Si-O scission by HF₂⁻(aq) in SiF₃-OTi(OH)₃ (Ti silicate cluster), 3 further explicit waters, etchant at 1 mol/L, an alternative to the lowest path found, associative path | ωB97M-V/SMD//B3LYP-D4 (remark: this method missed its lab check; the metal has fewer neighbors than in many solids, so may react far more easily than its film; the metal may hold too few waters; forms with a further bridge, which can be much lower, were left out) | free energy of activation ΔG_act (25 °C, max. rise from reactants or any prior minimum) 65.1 kJ mol⁻¹
reaction Si₃H₈* → SiH₃SiH₂SiH₂* + H* on Si-terminated tetragonal MoSi₂(112) precovered with 1.8 C₆H₆ per nm², 1.65 nm² cell | RPBE//rev-vdW-DF2 (remark: not checked against measurements; an adsorbed state may be short-lived) | ΔE_rxn (species adsorbed separately) -0.66 eV
second transition state in the aqueous cleavage of the Si-C bond of SiF3-CH2CH2SiH3 (a cluster model of SiC or SiCO) by acid hydrolysis with H3O⁺, 3 further explicit waters, etchant at 1 mol/L, associative path; at this point: Si-O forms, Si-C breaks and 2 H transfers | ωB97M-V/SMD//B3LYP-D4 | Si-C Wiberg bond order (bond to the leaving group) 0.45 | intrinsic atomic orbital (IAO) charge on the Si center 1.98 e | IAO charge q(C) of the leaving atom -0.69 e
single Ti adatom on the Mg(0001) surface | r2SCAN+rVV10 (remark: this method missed its lab check on barriers) | lowest-barrier direction's hop activation energy 0.056 eV
Ge diffusion within the Σ5 symmetric tilt grain boundary with (310) boundary plane and [001] tilt axis in fcc Au | PBEsol (remark: the same calculation in r2SCAN missed its lab check) | E_seg relative to the most stable bulk Au site (negative = bound) -0.55 eV
H-terminated Ge(001)-(2×1) except at the reaction site, reaction Ge2H6(g) → GeH3* + GeH3* (dissociative adsorption; GeH3 goes to the Ge atom and GeH3 to the Ga atom) at the two atoms of one dimer (bare Ge and bare Ga), 2.56 nm² cell | HSE06-D3(BJ)//r2SCAN+rVV10 with a ωB97M-V cluster correction (remark: r2SCAN+rVV10 missed its lab check on barriers) | forward reaction barrier from the adsorbed state 1.00 eV | TS energy vs. separated reactants 0.34 eV | overall energy barrier (largest rise from any state to a later one) 1.00 eV
reaction Ni(dmap)2(g) + Si2H6(g) → Ni(s) + 2 SiH3OCH(CH2N(CH3)2)(CH3)(g), dmap: 1-dimethylamino-2-propoxide | CCSD(T) with measured sublimation enthalpies | reaction enthalpy ΔH at T = 298 K -1.80 eV
InN (0001) face covered with adsorbed hydrogen, reaction Al(CH3)3(g) + H* → Al(CH3)2* + CH4(g) (exchange with a surface group; the molecule's C atom bonds to the surface group's H atom, and the rest of the molecule stays on the surface) at a surface In atom, H on three top atoms in four, 1.30 nm² cell | r2SCAN+rVV10 (remark: a carrier lies partly on the slab's underside; a structure isn't fully relaxed; its electronic state is in doubt; other bonds change too; the product isn't quite the equation's) | zero-point vibrational energy (ZPVE) correction to the reaction energy between separated reactants and separated products 0.16 eV